First-principles data

| Compound | Space group | System | Method | Remark | Result |
|---|---|---|---|---|---|
| pristine Cu2O(111) | - | C atom (in C11H19O2; bonded to 3 H and C; one of 6 alike) of reacted 2,2,6,6-tetramethyl-3,5-heptanedione (enol) (split into C11H19O2 (on Cu) and H (on O)), surface coverage 0.81 nm⁻² | HSE06 ΔSCF on r2SCAN+rVV10 geometries | not checked against measurements; another termination may be more stable; the surface is metastable, as it has a lower form; includes a rearrangement of the slab; other products may be lower | core-level C 1s binding-energy shift (relative to C bonded to 3 H and C in gaseous Hthd, a mean over 6 such atoms) -0.59 eV |
| nitrided 4H-SiC/SiO2 stack with (0001) and (000-1) interfaces | - | C atom (bonded to 2 H at 1.09 to 1.10 Å and 2 Si at 1.91 to 1.97 Å; bonded to the added H; 1.3 Å into the amorphous SiO2 from the interface at the Si face (0001) of 4H-SiC) at interstitial H (charge -1; 1.5 Å into the amorphous SiO2 from the interface at the Si face (0001) of 4H-SiC) in a stack | HSE06 ΔSCF | atoms' shifts narrowly missed their lab check; one small model of the interface; includes a wider rearrangement of the stack; atoms move off their sites | defect-induced shift in the C 1s binding energy of the same atom -0.70 eV |
| bare TiN(100) | - | C atom (in C4H10N; bonded to 2 H, N and C; one of 2 alike) of the adsorbed product of the step SiH2(NEt2)2 → SiH2(NEt2)* + NEt2*, coverage 0.86 per nm² | r2SCAN ΔSCF on r2SCAN+rVV10 geometries | not checked against measurements; the program warned about the relaxation's electronic state; the product may have lower forms; the hole is probably overscreened in this small cell | core-level C 1s binding-energy shift (relative to C bonded to 2 H, N and C in gaseous SiH2(NEt2)2, after adding the adsorbate-free surface's work function) -2.12 eV; final-state (screening) part of the C 1s shift (relative to C bonded to 2 H, N and C in gaseous SiH2(NEt2)2, after adding the adsorbate-free surface's work function) -2.04 eV |
| clean (101)-oriented anatase-type TiO2 surface | - | C atom (bonded to O and 2 C, and to O of the surface) of intact adsorbed hexafluoroacetylacetone (enol), surface coverage 0.86 nm⁻² | r2SCAN ΔSCF on r2SCAN+rVV10 geometries | not checked against measurements; at best metastable, as a reacted form is lower | C 1s binding energy shift relative to C bonded to O and 2 C in gas-phase Hhfac (heavy-atom neighbors at 1.31, 1.36 and 1.52 Å) -0.35 eV; initial-state part of the C 1s shift (relative to C bonded to O and 2 C in gaseous Hhfac, 1.31, 1.36 and 1.52 Å from its heavy neighbours) 0.75 eV; final-state (screening) part of the C 1s shift (relative to C bonded to O and 2 C in gaseous Hhfac, 1.31, 1.36 and 1.52 Å from its heavy neighbours) -1.10 eV |
| pristine am-Al2O3 surface | - | C atom (in CH3; bonded to 3 H, and to Al of the surface) of reacted InMe3 (split into C2H6In (on O) and CH3 (on Al)), surface coverage 0.90 nm⁻² | PBEsol ΔSCF on r2SCAN+rVV10 geometries | not checked against measurements; one small patch, and a learned potential made the glass; other products may be lower | C 1s core-electron binding energy shift (ΔCEBE) from C attached to 3 H and one In in gaseous Me3In -0.40 eV |
| 4H-SiC | P63mc | Ga on Si's site next to N on C's site, 4H polytype, charge 0, on the Si site with 4 C at 1.89 to 1.90 Å and the C site with 4 Si at 1.88 to 1.90 Å, atom: C with 3 Si at 1.85 to 1.86 Å and 1 Ga at 1.97 Å, 2.0 Å from the defect | PBEsol ΔSCF on r2SCAN geometries | such values missed their lab check | C 1s core-level shift relative to the same site in the perfect crystal -0.39 eV; ΔEB(C 1s) relative to the perfect-crystal C site average -0.37 eV |
| am-HfO2 with a surface F concentration of 6.7 at./nm² | - | C atom (bonded to H and 2 C) of intact adsorbed hexafluoroacetylacetone (enol), surface coverage 0.84 nm⁻² | r2SCAN ΔSCF on r2SCAN+rVV10 geometries | not checked against measurements; one small patch, and a learned potential made the glass; the surface is metastable, as it has a lower form; a bond of the surface opens | C 1s core-level shift (CLS) referenced to C bonded to H and 2 C atoms in gas-phase hexafluoroacetylacetone (Hhfac) -1.35 eV; initial-state part of the C 1s shift (relative to C bonded to H and 2 C in gaseous Hhfac) 0.04 eV; final-state (screening) part of the C 1s shift (relative to C bonded to H and 2 C in gaseous Hhfac) -1.39 eV |
| diamond (carbon) | - | S–C defect pair (S(C)–C(i)), charge +2, atom: C with 3 C at 1.52 to 1.54 Å and 1 S at 1.71 Å, 1.7 Å from the defect | PBEsol ΔSCF on r2SCAN geometries | such values missed their lab check; one k-point can split like atoms by about 0.3 eV | change in carbon 1s binding energy from its perfect-crystal value 2.19 eV |
| clean β-Si3N4(0001) slab | - | C atom (in C5MoO5; bonded to O and Mo, and to N of the surface; C-O 1.27 Å, C-Mo 2.06 Å, C-surface N 1.44 Å) of reacted Mo(CO)6 (split into C5MoO5 (on N and Si) and CO (on N and Si)), surface coverage 0.67 nm⁻² | PBEsol ΔSCF on r2SCAN+rVV10 geometries | not checked against measurements; the surface is metastable, as it has a lower form; other products may be lower; less sure, as electrons probably drifted into a level that the hole pulls down | C 1s binding energy shift referenced to the C bonded to O and Mo in gas-phase hexacarbonylmolybdenum -0.71 eV |
| dried a-SiO2 with strained, exposed Si atoms and 1.4 free OH groups per nm² | - | C atom (bonded to 2 H and 2 C; C-C 1.51 to 1.52 Å) of intact adsorbed (benzene)(1,3-cyclohexadiene)ruthenium, surface coverage 0.69 nm⁻² | HSE06 ΔSCF on r2SCAN+rVV10 geometries | not checked against measurements; one small patch, and a learned potential made the glass; the surface is metastable, as it has a lower form | core-level C 1s binding-energy shift (relative to C bonded to 2 H and 2 C in gaseous Ru(C6H6)(chd)) 1.68 eV |
| clean Ge(100)-p(2×2) with buckled dimers | - | C atom (in C8H13Pt; bonded to 3 H and Pt; one of 2 alike) of reacted Pt(MeCp)Me3 (split into C8H13Pt (on Ge) and CH3 (on Ge)), surface coverage 0.78 nm⁻² | PBEsol ΔSCF on r2SCAN+rVV10 geometries | not checked against measurements; other products may be lower | core-level C 1s binding-energy shift (relative to C bonded to 3 H and Pt in gaseous Pt(MeCp)Me3) -0.70 eV |
| pristine AlN(10-10) | - | C atom (in C3H8N; bonded to 3 H and N) of reacted Hf(NEtMe)4 (split into C9H24HfN3 (on Al and N) and C3H8N (on Al)), surface coverage 0.59 nm⁻² | PBEsol ΔSCF on r2SCAN+rVV10 geometries | not checked against measurements; other products may be lower | C 1s CLS referenced to C bonded to 3 H and N in free Hf(NMeEt)4, average of 4 like atoms -0.47 eV |
| clean (111) surface of platinum | - | C atom (bonded to O and Mo; one of 3 alike) of intact adsorbed Mo(CO)6, surface coverage 0.94 nm⁻² | RPBE ΔSCF on r2SCAN+rVV10 geometries | not checked against measurements; at best metastable, as a reacted form is lower | C 1s core-level shift (work function of the adsorbate-free surface added) with respect to C bound to O and Mo in gaseous molybdenum hexacarbonyl -1.91 eV |
| pristine MgO(100) | - | C atom (in C4F5; bonded to C and F, and to O of the surface) of reacted hexafluorobutadiene (split into C4F5 (on Mg and O) and F (on Mg)), surface coverage 0.71 nm⁻² | r2SCAN ΔSCF on r2SCAN+rVV10 geometries | not checked against measurements; other products may be lower | C 1s core-level shift with respect to C bound to 2 F and another C in gaseous C4F6 -2.95 eV; initial-state C 1s binding energy shift with respect to C bound to 2 F and another C in gaseous C4F6 -2.19 eV; core-hole screening contribution to the C 1s binding energy shift with respect to C bound to 2 F and another C in gaseous C4F6 -0.76 eV |
| clean (111) surface of aluminum | - | C atom (in C12H10Co2O6; bonded to H, C and 2 Co) of reacted dicobalt hexacarbonyl tert-butylacetylene (rearranged), surface coverage 0.91 nm⁻² | RPBE ΔSCF on r2SCAN+rVV10 geometries | not checked against measurements; other products may be lower; a charge-transfer final state, so the main line may lie higher | core-level C 1s binding-energy shift (relative to C bonded to H, C and 2 Co in gaseous CCTBA, after adding the adsorbate-free surface's work function) -2.11 eV |
| bare Cu(111) | - | C atom (in C11H10Co2O5; bonded to O and Co, and to Cu of the surface; C-O 1.17 Å, C-Co 1.84 Å, C-surface Cu 2.05 Å; one of 2 alike) of the adsorbed product of the step CCTBA → CO* + C11H10Co2O5* (CCTBA dissociates at its Co-C bond), coverage 1.14 per nm² | r2SCAN ΔSCF on r2SCAN+rVV10 geometries | not checked against measurements; the product may have lower forms | core-level C 1s binding-energy shift (relative to C bonded to O and Co in gaseous CCTBA, a mean over 6 such atoms, after adding the adsorbate-free surface's work function) -2.33 eV; initial-state part of the C 1s shift (relative to C bonded to O and Co in gaseous CCTBA, a mean over 6 such atoms, after adding the adsorbate-free surface's work function) 0.47 eV; final-state (screening) part of the C 1s shift (relative to C bonded to O and Co in gaseous CCTBA, a mean over 6 such atoms, after adding the adsorbate-free surface's work function) -2.80 eV |